DFT results

Compound & Symmetry & System & Method & Remark & ω_max(Γ) [cm-1] \\
\hline
CaZr4N5 & I4/m & - & PBEsol & without LO-TO splitting & 568 \\
BaMg2Si2O7 & C2/c, #15 & uniaxial strain ∥ [100]: +1% & r2SCAN & without LO-TO splitting & 1041 \\
LiCu4S4 & P-3m1 & - & PET-OMat-S (machine-learned potential) & without LO-TO splitting & 433 \\
Sr2CdAsSb & Cmc2_1, #36 & - & PET-OMat-S (machine-learned potential) & without LO-TO splitting & 158 \\
Au3Bi3Te5Se & Cm & - & PBEsol & without LO-TO splitting & 157 \\
CrC & Fm-3m & -1% biaxial strain in the (001) plane & r2SCAN & doubtful; without LO-TO splitting & 486 \\
Pb3Sn2MgS6 & C2/m & - & PBEsol & without LO-TO splitting & 253 \\
lanthanum monoantimonide & P4/mmm, #123 & lattice fixed to that of PuSb & PET-OMat-S (machine-learned potential) & without LO-TO splitting & 182 \\
RuCuAl2 & P4/mmm, #123 & - & PET-OMat-S (machine-learned potential) & without LO-TO splitting & 412 \\
CdTiN2 & I41/amd & - & PBEsol & without LO-TO splitting & 554 \\
TaWN2 & P-6m2 & -3.6% biaxial strain in the (0001) plane & optB88-vdW & without LO-TO splitting & 549 \\
Fe3Pd & Immm, #71 & - & PET-OMat-S (machine-learned potential) & without LO-TO splitting & 260 \\
Mo2S2SeTe & P3m1 & - & rev-vdW-DF2 & without LO-TO splitting & 420 \\
NbAg4 & I4/m, #87 & - & PET-OMat-S (machine-learned potential) & without LO-TO splitting & 172 \\
ScBiRu2O6 & C2/m & - & MACE-MPA-0 (machine-learned potential) & without LO-TO splitting & 837 \\
ThRhP & F-43m & - & PBEsol & without LO-TO splitting & 211 \\
Sr2ZnO3 & P-3m1 & - & SevenNet-0+D3(BJ) (machine-learned potential) & without LO-TO splitting & 451 \\
Lu6O6SeS2 & P-31m, #162 & - & MACE-MPA-0 (machine-learned potential) & without LO-TO splitting & 475 \\
Y2AuPd3 & P4mm, #99 & - & PBEsol & without LO-TO splitting & 173 \\
Ta7W & Cmmm, #65 & - & PET-MAD-S 1.6 (machine-learned potential) & without LO-TO splitting & 151 \\
BaLaTi2S5 & P4/mmm, #123 & - & PBEsol & without LO-TO splitting & 432 \\
YSc2ZnN & P4/mmm, #123 & - & PBEsol & without LO-TO splitting & 457 \\
Na2H11PO8 & Pmn21 & -1.5% uniaxial strain along [100] & PET-OMat-S+D3(BJ) (machine-learned potential) & without LO-TO splitting & 3511 \\
Hf3Mo4 & I4/mmm & - & PET-MAD-S 1.6 (machine-learned potential) & without LO-TO splitting & 235 \\